Calculated properties

We ran Eliashberg theory (on r2SCAN's linear response, with PBEsol's spin-orbit correction) on ditungsten boride (W$_{2}$B) (space group I4/m, no. 87) and found that its coherence length ξ of the defect-free superconductor from r2SCAN, with any correction for spin-orbit interaction is 81 nm, its λ⟨ω²⟩ (r2SCAN, with any SOC correction) is 510 meV² and its ω$_{log}$ (r2SCAN, with any SOC correction) is 20.3 meV.

We ran Eliashberg theory (on r2SCAN's linear response, with PBEsol's spin-orbit correction) on In$_{4}$SbTe$_{3}$ (space group Pm$\bar{3}$m, no. 221) (spin-orbit: if heavy) and found that its coherence length ξ of the defect-free superconductor from r2SCAN, with any correction for spin-orbit interaction is 1142 nm and its λ⟨ω²⟩ (r2SCAN, with any SOC correction) is 57 meV².

When Al$_{3}$Hf$_{2}$Mo (space group P6$_{3}$/mmc, no. 194) (spin-orbit: if heavy) is calculated with Eliashberg theory (on r2SCAN's linear response, with PBEsol's spin-orbit correction), the coherence length ξ of the defect-free superconductor from r2SCAN, with any correction for spin-orbit interaction is 111 nm, the relative width of the superconducting gap distribution on the Fermi surface in r2SCAN, with any spin-orbit coupling correction is 50 % and the λ⟨ω²⟩ (r2SCAN, with any SOC correction) is 209 meV².

When B$_{6}$Hf$_{2}$Ta (space group P6/mmm, no. 191) (spin-orbit: if heavy) is calculated with Eliashberg theory (on r2SCAN's linear response, with PBEsol's spin-orbit correction), the coherence length ξ of the defect-free superconductor from r2SCAN, with any correction for spin-orbit interaction is 5961 nm and the λ⟨ω²⟩ (r2SCAN, with any SOC correction) is 1032 meV².

We ran Eliashberg theory (on r2SCAN's linear response, with PBEsol's spin-orbit correction) on D03 Ta3W (space group Fm-3m) and found that its coherence length ξ of the defect-free superconductor from r2SCAN, with any correction for spin-orbit interaction is 185 nm, its λ⟨ω²⟩ (r2SCAN, with any SOC correction) is 158 meV² and its ω$_{log}$ (r2SCAN, with any SOC correction) is 13.9 meV.

When Ge$_{2}$Ir$_{2}$Th (space group P4/nmm, no. 129) is calculated with Eliashberg theory (on r2SCAN's linear response, with PBEsol's spin-orbit correction), the coherence length ξ of the defect-free superconductor from r2SCAN, with any correction for spin-orbit interaction is 131 nm, the λ⟨ω²⟩ (r2SCAN, with any SOC correction) is 126 meV² and the ω$_{log}$ (r2SCAN, with any SOC correction) is 11.0 meV.

We ran Eliashberg theory (on r2SCAN's linear response, with PBEsol's spin-orbit correction) on BiTe$_{3}$Y$_{4}$ (space group Pm$\bar{3}$m, no. 221) and found that its coherence length ξ of the defect-free superconductor from r2SCAN, with any correction for spin-orbit interaction is 316 nm, its λ⟨ω²⟩ (r2SCAN, with any SOC correction) is 75 meV² and its ω$_{log}$ (r2SCAN, with any SOC correction) is 9.1 meV.